Computed values

Calculations on trigonal Ti3C2 (space group P-3m1, No. 164) with GGA-PBEsol yield an electronic DOS in a window of about ±0.2 eV centered on the Fermi energy of 0.607 states/eV per atom, a Hill-averaged shear modulus GH of 78.89 GPa, an aggregate Young's modulus Y (VRH) of 204.5 GPa, a C11 of 373.5 GPa, a C12 of 109.8 GPa and a C13 of 78.38 GPa.
With r²SCAN, we obtain for orthorhombic Ca2Rh (space group Pnma, No. 62) an electronic DOS in a window of about ±0.4 eV centered on the Fermi energy of 0.479 states/eV per atom and an energy per atom referenced to the Fm-3m structure of -71.63 meV/atom.
With GGA-PBEsol, we obtain for monoclinic LuBiO4 (space group P21/c, No. 14) (remark: doubtful) a directionally averaged hole effective mass (harmonic mean) of 4.057 m_e.
Calculations on orthorhombic FeCoSi (space group Pnma, No. 62) (biaxially strained by +1.2% in the (010) plane) with HSE yield an electronic DOS in a window of about ±0.4 eV centered on the Fermi energy of 0.340 states/eV per atom, a degree of spin polarisation around EF of -37.55 % and a largest on-site spin moment of 2.788 μ_B.
With r²SCAN+D3(BJ), we obtain for Nb2ZrSeTe5 (space group P3m1) (+1.2% biaxial strain in the (0001) plane) a relative change in the (0001) interplanar spacing of -0.776 %.
With r²SCAN, we obtain for A15 Mo3Ge (space group Pm-3n, No. 223) (at 1.5 gigapascals) an atomic volume of 15.0 Å³ per atom.
With r²SCAN, we obtain for Sn2Ta2O7 (space group C2/m) an electron effective mass m* of 1.11 m_e.
Calculations on MgCd3TeSe3 (space group R3m) with GGA-PBEsol (remark: doubtful) yield an average high-frequency dielectric constant of 7.294 and an isotropically averaged refractive index n(λ → ∞) of 2.701.
Calculations on orthorhombic SrSn3Ti4O12 (space group Amm2, No. 38) with MACE-MPA-0+D3(BJ) (machine-learned potential) yield an atomic volume of 13.8 Å³ per atom.
Calculations on trigonal CdZn5Se4Te2 (space group P31m, No. 157) (biaxially strained by +1.6% in the (0001) plane) with PBEsol0 yield a calculated energy band gap of 2.29 eV.
Calculations on orthorhombic WAs (space group Cmcm, No. 63) (biaxially strained by +1.5% in the (001) plane) with TM yield a calculated energy band gap of 0.00 eV.
Calculations on cubic Cr2Os (space group Fd-3m, No. 227) with HSE yield an electronic DOS in a window of about ±0.2 eV centered on the Fermi energy of 0.588 states/eV per atom.
With MACE-MPA-0 (machine-learned potential), we obtain for La2Rh4PdAs3 (space group P-4m2) an atomic volume of 18.8 Å³ per atom.
Calculations on monoclinic C14H8Te2 (space group P21/c, No. 14) with r²SCAN+D4 yield a ΔHf of 0.09 eV per atom.
With r²SCAN, we obtain for orthorhombic Ru4Pt (space group Immm, No. 71) an atomic volume of 14.0 Å³ per atom.
With GW (G₀W₀@HSE06), we obtain for orthorhombic Li8SnPbO8 (space group Amm2, No. 38) a calculated energy band gap of 4.72 eV.
Calculations on monoclinic Cr3PtAu4 (space group P2/m, No. 10) (+2.4% strain applied along the [100] axis) with GGA-PBEsol yield a d_max from Pt to its first coordination shell of 2.864 Å and a strain averaged over the two transverse directions of -0.752 %.
Calculations on orthorhombic PbCd3SeTe3 (space group Pmm2, No. 25) (biaxially strained by +0.5% in the (001) plane) with HSE yield a calculated minimum vertical band gap of 2.213 eV, a strain energy Es of 0.116 meV/atom and an average in-plane normal stress (+ tensile, − compressive) of 0.152 GPa.
With HSE12s, we obtain for Be3Zn2CdSe3Te3 (space group Cm) a calculated minimum vertical band gap of 1.841 eV.
Calculations on orthorhombic ScPb (space group Pnma, No. 62) with vdW-DF-cx yield an electronic DOS in a window of about ±0.2 eV centered on the Fermi energy of 0.672 states/eV per atom.
Calculations on Cd5Cu (space group Cmmm) (at 8 GPa) with GGA-PBEsol yield a calculated energy band gap of 0.00 eV.
Calculations on a 2D slab of ordered W0.5Mo0.5O3 (biaxial strain ε∥ = -0.8%) with TASK yield a calculated energy band gap of 1.95 eV.
With GGA-PBEsol, we obtain for orthorhombic MnFeSn (space group Pnma, No. 62) (-3.6% (001) biaxial strain, out-of-plane dimension fixed) a magnetic moment per atom of 1.53 μ_B/atom.
With HSE, we obtain for Ti2Ir2CoCuAl2 (space group P-4m2) (spins parallel) an electronic DOS in a window of about ±0.4 eV centered on the Fermi energy of 0.390 states/eV per atom, a degree of spin polarisation around EF of 33.11 % and a largest on-site spin moment of 1.700 μ_B.